A (11-20)-oriented surface of RuRh (R-3m) (4.0 Å film) was studied in DFT (PBE), where its density of states within about 0.2 eV of the Fermi level equals 1.556 states/eV per atom.

Within r2SCAN+rVV10, a (11-20)-oriented surface of Y4AgHg2In (R-3m) (5.2 Å film) (remark: doubtful) is found to have a density of states within about 0.2 eV of the Fermi level of 1.135 states/eV per atom.

A (100)-oriented surface of ordered Ta0.25Nb0.75S2 (Cmmm) (8.5 Å film) was studied in WC, where its density of states within about 0.2 eV of the Fermi level equals 0.699 states/eV per atom.

Within DFT (PBE), B2 MgAu (Pm-3m) is found to have a density of states within about 0.2 eV of the Fermi level of 0.282 states/eV per atom and a mean Fermi velocity of 13.44 10⁵ m/s.

A (010)-oriented surface of HfTi2N3 (Immm) (8.7 Å film) was studied in DFT (PBE), where its density of states within about 0.2 eV of the Fermi level equals 0.462 states/eV per atom.

The (110) surface of CoNiB (Fmmm) (3.6 Å film) was studied in DFT (PBEsol), where its density of states within about 0.2 eV of the Fermi level equals 1.092 states/eV per atom, its spin polarisation near the Fermi level equals -56.05 % and its largest spin moment on one atom equals 1.199 μB.

Within DFT (PBE), a (001)-oriented surface of ordered Hf0.5Ti0.5Si2 (C2/m) (21.7 Å film) is found to have a density of states within about 0.2 eV of the Fermi level of 0.220 states/eV per atom.

A (101)-oriented surface of Th2Al (I4/mcm) (9.0 Å film) was studied in r2SCAN meta-GGA, where its density of states within about 0.2 eV of the Fermi level equals 1.100 states/eV per atom.

The (11-20) surface of Ca2N (R-3m) (3.6 Å film) was studied in DFT-LDA, where its density of states within about 0.2 eV of the Fermi level equals 0.303 states/eV per atom.

Within DFT (PBE), a (111)-oriented film of Ta (about 13 Å thick, with Au for the outermost Ta) is found to have a density of states within about 0.2 eV of the Fermi level of 1.195 states/eV per atom.

A (110)-oriented film of NiZn (about 12 Å thick, with Ag for the outermost Zn) was studied in r2SCAN meta-GGA (remark: doubtful), where its density of states within about 0.2 eV of the Fermi level equals 0.525 states/eV per atom.

Within DFT-LDA, a (11-20)-oriented surface of Au2AgSn (P-6m2) (8.3 Å film) is found to have a density of states within about 0.2 eV of the Fermi level of 0.319 states/eV per atom.

Within DFT (PBEsol), trigonal BaSi2 (P-3m1) is found to have a density of states within about 0.2 eV of the Fermi level of 0.334 states/eV per atom.

Within PBE+D3, a (11-20)-oriented surface of HgIn (R-3m) (5.6 Å film) is found to have a density of states within about 0.2 eV of the Fermi level of 0.515 states/eV per atom.

A (11-20)-oriented surface of L11 NiCu (6.3 Å film) was studied in DFT (PBE), where its density of states within about 0.2 eV of the Fermi level equals 1.103 states/eV per atom, its spin polarisation near the Fermi level equals -55.59 % and its largest spin moment on one atom equals 0.557 μB.

A (100)-oriented film of RuO2 (about 9 Å thick) was studied in DFT-LDA, where its density of states within about 0.2 eV of the Fermi level equals 0.558 states/eV per atom.

Within r2SCAN meta-GGA, NbCrGe (P-62m) is found to have a density of states within about 0.2 eV of the Fermi level of 0.540 states/eV per atom.

Within DFT (PBEsol), a (001)-oriented surface of MnS2 (Fd-3m) (7.0 Å film) is found to have a density of states within about 0.2 eV of the Fermi level of 0.491 states/eV per atom, a spin polarisation near the Fermi level of 4.01 % and a largest spin moment on one atom of 2.510 μB.

Within DFT (PBEsol), a (001)-oriented surface of W2Ni (I4/mmm) (8.3 Å film) is found to have a density of states within about 0.2 eV of the Fermi level of 1.060 states/eV per atom.

Within DFT (PBEsol), the (001) surface of tetragonal Mn2As (P4/nmm) (12.6 Å film) is found to have a density of states within about 0.2 eV of the Fermi level of 1.058 states/eV per atom, a spin polarisation near the Fermi level of -40.65 % and a largest spin moment on one atom of 3.383 μB.

A (010)-oriented surface of PdIn2 (I4/mmm) (9.1 Å film) was studied in DFT-LDA (remark: doubtful), where its density of states within about 0.2 eV of the Fermi level equals 0.482 states/eV per atom.

CoCu (P-6m2) was studied in DFT (PBEsol), where its density of states within about 0.2 eV of the Fermi level equals 1.035 states/eV per atom, its mean Fermi velocity equals 3.121 10⁵ m/s, its spin polarisation near the Fermi level equals -67.29 %, its largest spin moment on one atom equals 1.619 μB, its shear modulus (Hill average) equals 72.78 GPa and its Young's modulus (Hill average) equals 194.2 GPa.

Within DFT (PBEsol), LaCu2 (P6/mmm) is found to have a density of states within about 0.2 eV of the Fermi level of 0.598 states/eV per atom and a mean Fermi velocity of 5.511 10⁵ m/s.

NbBiCl (P3m1) was studied in rev-vdW-DF2, where its density of states within about 0.2 eV of the Fermi level equals 0.578 states/eV per atom and its mean Fermi velocity equals 4.207 10⁵ m/s.

A (100)-oriented surface of TiTa2W3 (P2/m) (5.6 Å film) was studied in DFT (PBEsol), where its density of states within about 0.2 eV of the Fermi level equals 1.261 states/eV per atom.

Within vdW-DF-C09, the (001) surface of rock-salt TiC (Fm-3m) (6.4 Å film) is found to have a density of states within about 0.2 eV of the Fermi level of 0.194 states/eV per atom.

A (010)-oriented surface of WNb (Cmmm) (18.2 Å film) was studied in DFT-LDA, where its density of states within about 0.2 eV of the Fermi level equals 0.753 states/eV per atom.

A (100)-oriented film of TaW (about 8 Å thick, with Nb for the outermost Ta) was studied in DFT (PBEsol), where its density of states within about 0.2 eV of the Fermi level equals 1.035 states/eV per atom.

Within PW91, a (111)-oriented surface of Au3Cu (Pm-3m) (4.6 Å film) is found to have a density of states within about 0.2 eV of the Fermi level of 0.314 states/eV per atom.

Within r2SCAN meta-GGA, a (001)-oriented surface of In (I-43d) (5.6 Å film) is found to have a density of states within about 0.2 eV of the Fermi level of 0.414 states/eV per atom.

Within DFT (PBEsol), the (11-20) surface of CsNdTe2 (R-3m) (4.6 Å film) (remark: not the ground state) is found to have a density of states within about 0.2 eV of the Fermi level of 1.810 states/eV per atom, a spin polarisation near the Fermi level of 99.98 % and a largest spin moment on one atom of 2.999 μB.

A (0001) film of NbSi2 (about 9 Å thick, with Mo for the outermost Nb) was studied in DFT (PBEsol), where its density of states within about 0.2 eV of the Fermi level equals 0.621 states/eV per atom.